Relaxed structures from a DFT study of Si at the coincidence interface of Rh(111) with Ti(0001)

They can include metastable forms and reference structures, such as a clean host or a free molecule. Learned potentials proposed many of the starting structures, and made any amorphous part.

A slab (Rh96SiTi52, net moment 14.3 μB), relaxed in r2SCAN with the first 29 atoms held:
149
Lattice="10.749 0 0 -5.3745 9.3089 0 0 0 32.92" pbc="T T F"
Ti 9.1 0.612 13.345
Ti -0.865 3.447 13.334
Ti 2.001 4.011 13.334
Ti 4.849 4.749 13.345
Ti 0.08 6.211 13.334
Ti 5.78 7.66 13.281
Ti -1.983 8.309 13.345
Ti 1.156 1.181 13.366
Ti 4.026 1.808 13.354
Ti 6.964 2.796 13.354
Ti -2.893 5.595 13.366
Ti 2.954 6.894 13.366
Ti 0.976 9.066 13.354
Rh -0.889 2.148 15.394
Rh 1.826 2.3 15.398
Rh -2.259 4.455 15.398
Rh 0.405 4.557 15.369
Rh 3.139 4.639 15.394
Rh 5.879 4.569 15.435
Rh -3.647 6.913 15.39
Rh -1.033 6.882 15.394
Rh 1.649 6.914 15.398
Rh 4.472 6.888 15.39
Rh 3.054 9.119 15.435
Rh -4.983 9.178 15.39
Rh -2.342 9.291 15.435
Rh 7.153 2.127 15.521
Rh 4.511 2.305 15.521
Rh 0.302 9.237 15.521
Si 2.618 4.577 4.939
Ti 0.938 3.023 6.33
Ti 4.329 6.229 6.377
Ti 10.701 0.047 6.549
Ti 2.884 0.708 6.473
Ti 5.861 1.383 6.536
Ti 8.704 2.216 6.548
Ti 6.609 4.329 6.481
Ti -1.267 5.076 6.497
Ti -3.36 7.117 6.509
Ti 2.55 8.613 6.508
Ti -0.486 7.957 6.576
Ti 3.848 3.425 6.727
Ti 1.509 5.89 6.703
Ti 1.266 1.303 8.616
Ti -0.742 3.396 8.638
Ti 5.721 7.617 8.605
Ti 9.048 0.551 8.716
Ti 6.967 2.686 8.684
Ti 5.014 4.835 8.731
Ti -2.898 5.447 8.689
Ti 2.957 6.992 8.727
Ti -2.185 8.375 8.688
Ti 0.893 9.023 8.702
Ti 4.177 1.731 8.766
Ti 2.069 4.074 8.762
Ti -0.128 6.263 8.781
Ti 10.732 0.023 11.03
Ti 4.554 6.449 11.046
Ti -3.31 7.178 11.046
Ti 2.804 0.716 11.068
Ti 5.816 1.439 11.118
Ti 8.649 2.207 11.084
Ti 0.789 2.86 11.066
Ti 3.734 3.56 11.057
Ti 6.621 4.357 11.082
Ti -1.26 5.05 11.1
Ti 1.679 5.757 11.07
Ti -0.427 7.958 11.091
Ti 2.511 8.583 11.079
Rh 8.499 1.429 17.714
Rh 0.43 1.467 17.683
Rh 3.104 1.492 17.71
Rh 5.781 1.454 17.749
Rh -0.917 3.767 17.689
Rh 1.753 3.805 17.689
Rh 4.444 3.82 17.714
Rh 7.153 3.753 17.712
Rh -2.28 6.082 17.683
Rh 0.384 6.098 17.689
Rh 3.072 6.122 17.682
Rh 5.794 6.108 17.684
Rh -3.629 8.447 17.683
Rh -0.974 8.422 17.714
Rh 1.713 8.425 17.711
Rh 4.431 8.425 17.683
Rh 1.757 0.681 19.881
Rh 4.431 0.68 19.898
Rh 7.127 0.671 19.898
Rh 9.826 0.669 19.88
Rh 0.417 3.003 19.878
Rh 3.101 3.021 19.887
Rh 5.787 3.009 19.898
Rh 8.48 2.991 19.887
Rh -0.943 5.325 19.879
Rh 1.747 5.341 19.878
Rh 4.439 5.349 19.88
Rh 7.125 5.326 19.881
Rh -2.295 7.653 19.88
Rh 0.39 7.657 19.887
Rh 3.089 7.663 19.881
Rh 5.782 7.66 19.877
Rh -0.932 2.23 22.082
Rh 1.752 2.23 22.082
Rh 4.437 2.232 22.088
Rh 7.129 2.229 22.088
Rh -2.279 4.556 22.082
Rh 0.408 4.557 22.078
Rh 3.093 4.56 22.082
Rh 5.782 4.562 22.086
Rh -3.624 6.884 22.084
Rh -0.937 6.88 22.082
Rh 1.751 6.883 22.082
Rh 4.439 6.885 22.084
Rh -4.966 9.21 22.084
Rh -2.284 9.208 22.086
Rh 0.406 9.208 22.088
Rh 3.1 9.209 22.085
Rh 0.408 1.453 24.265
Rh 3.093 1.454 24.264
Rh 5.781 1.454 24.263
Rh 8.47 1.453 24.263
Rh -0.938 3.78 24.263
Rh 1.75 3.782 24.263
Rh 4.436 3.783 24.263
Rh 7.124 3.782 24.264
Rh -2.283 6.108 24.265
Rh 0.405 6.109 24.263
Rh 3.093 6.11 24.265
Rh 5.78 6.11 24.268
Rh -3.625 8.435 24.268
Rh -0.939 8.434 24.264
Rh 1.75 8.435 24.264
Rh 4.438 8.435 24.268
Rh 1.756 0.677 26.421
Rh 4.442 0.677 26.418
Rh 7.128 0.679 26.418
Rh 9.817 0.68 26.42
Rh 0.412 3.006 26.417
Rh 3.098 3.005 26.418
Rh 5.784 3.005 26.418
Rh 8.472 3.005 26.418
Rh -0.933 5.331 26.417
Rh 1.753 5.333 26.417
Rh 4.439 5.333 26.42
Rh 7.127 5.331 26.42
Rh -2.276 7.657 26.42
Rh 0.41 7.659 26.418
Rh 3.097 7.662 26.421
Rh 5.785 7.66 26.422

A slab (Rh96SiTi52, net moment 14.1 μB), relaxed in r2SCAN with the first 29 atoms held:
149
Lattice="10.749 0 0 -5.3745 9.3089 0 0 0 32.92" pbc="T T F"
Ti 9.1 0.612 13.345
Ti -0.865 3.447 13.334
Ti 2.001 4.011 13.334
Ti 4.849 4.749 13.345
Ti 0.08 6.211 13.334
Ti 5.78 7.66 13.281
Ti -1.983 8.309 13.345
Ti 1.156 1.181 13.366
Ti 4.026 1.808 13.354
Ti 6.964 2.796 13.354
Ti -2.893 5.595 13.366
Ti 2.954 6.894 13.366
Ti 0.976 9.066 13.354
Rh -0.889 2.148 15.394
Rh 1.826 2.3 15.398
Rh -2.259 4.455 15.398
Rh 0.405 4.557 15.369
Rh 3.139 4.639 15.394
Rh 5.879 4.569 15.435
Rh -3.647 6.913 15.39
Rh -1.033 6.882 15.394
Rh 1.649 6.914 15.398
Rh 4.472 6.888 15.39
Rh 3.054 9.119 15.435
Rh -4.983 9.178 15.39
Rh -2.342 9.291 15.435
Rh 7.153 2.127 15.521
Rh 4.511 2.305 15.521
Rh 0.302 9.237 15.521
Si 5.015 2.335 4.884
Ti 3.072 0.9 6.331
Ti 6.478 4.141 6.367
Ti -0.018 0.049 6.518
Ti 8.597 2.158 6.463
Ti 0.799 2.897 6.506
Ti 3.639 3.666 6.537
Ti -1.302 5.001 6.524
Ti 4.635 6.434 6.519
Ti -0.375 7.91 6.468
Ti 2.542 8.557 6.514
Ti 1.586 5.772 6.561
Ti -3.321 7.276 6.55
Ti 5.834 1.376 6.934
Ti 1.297 1.176 8.618
Ti -2.986 5.525 8.624
Ti -1.991 8.49 8.625
Ti 9.038 0.553 8.667
Ti -0.823 3.31 8.668
Ti 2.011 4.095 8.724
Ti 4.995 4.74 8.695
Ti -0.099 6.231 8.688
Ti 2.95 6.888 8.675
Ti 5.744 7.7 8.707
Ti 4.017 1.977 8.838
Ti 7.14 2.759 8.814
Ti 0.901 8.895 8.802
Ti -3.264 7.206 11.035
Ti 10.707 0.058 11.052
Ti 2.8 0.702 11.053
Ti 5.795 1.444 11.05
Ti 8.671 2.163 11.101
Ti 0.816 2.856 11.088
Ti 3.713 3.617 11.092
Ti 6.616 4.402 11.062
Ti -1.276 5.034 11.081
Ti 1.65 5.763 11.09
Ti 4.547 6.423 11.058
Ti -0.427 7.911 11.09
Ti 2.555 8.56 11.072
Rh 8.499 1.429 17.715
Rh 0.43 1.467 17.682
Rh 3.104 1.491 17.711
Rh 5.782 1.454 17.75
Rh -0.917 3.767 17.689
Rh 1.753 3.805 17.688
Rh 4.445 3.82 17.715
Rh 7.153 3.753 17.712
Rh -2.28 6.082 17.682
Rh 0.385 6.099 17.689
Rh 3.072 6.122 17.682
Rh 5.794 6.108 17.683
Rh -3.629 8.447 17.683
Rh -0.973 8.422 17.715
Rh 1.714 8.425 17.712
Rh 4.431 8.426 17.683
Rh 1.757 0.681 19.881
Rh 4.431 0.679 19.898
Rh 7.127 0.671 19.898
Rh 9.827 0.669 19.881
Rh 0.417 3.003 19.878
Rh 3.101 3.022 19.887
Rh 5.787 3.01 19.898
Rh 8.48 2.991 19.887
Rh -0.943 5.325 19.879
Rh 1.748 5.341 19.878
Rh 4.439 5.349 19.88
Rh 7.125 5.326 19.881
Rh -2.295 7.653 19.881
Rh 0.39 7.657 19.887
Rh 3.09 7.663 19.881
Rh 5.782 7.66 19.877
Rh -0.931 2.23 22.082
Rh 1.752 2.23 22.082
Rh 4.438 2.232 22.088
Rh 7.129 2.23 22.088
Rh -2.278 4.556 22.082
Rh 0.408 4.557 22.078
Rh 3.093 4.56 22.082
Rh 5.782 4.562 22.086
Rh -3.624 6.884 22.084
Rh -0.937 6.88 22.082
Rh 1.751 6.883 22.082
Rh 4.439 6.885 22.084
Rh -4.966 9.21 22.084
Rh -2.283 9.208 22.086
Rh 0.407 9.208 22.088
Rh 3.1 9.209 22.086
Rh 0.408 1.453 24.265
Rh 3.093 1.454 24.265
Rh 5.781 1.454 24.263
Rh 8.47 1.453 24.263
Rh -0.937 3.78 24.263
Rh 1.75 3.782 24.263
Rh 4.437 3.783 24.264
Rh 7.124 3.782 24.265
Rh -2.283 6.108 24.265
Rh 0.405 6.109 24.263
Rh 3.094 6.11 24.265
Rh 5.78 6.11 24.268
Rh -3.625 8.435 24.268
Rh -0.939 8.434 24.264
Rh 1.751 8.435 24.265
Rh 4.438 8.435 24.268
Rh 1.756 0.677 26.421
Rh 4.442 0.677 26.418
Rh 7.129 0.679 26.418
Rh 9.817 0.68 26.42
Rh 0.412 3.006 26.417
Rh 3.098 3.006 26.418
Rh 5.784 3.005 26.418
Rh 8.472 3.005 26.418
Rh -0.933 5.331 26.417
Rh 1.753 5.333 26.418
Rh 4.439 5.333 26.42
Rh 7.127 5.331 26.421
Rh -2.276 7.657 26.42
Rh 0.41 7.659 26.418
Rh 3.097 7.662 26.421
Rh 5.785 7.66 26.422
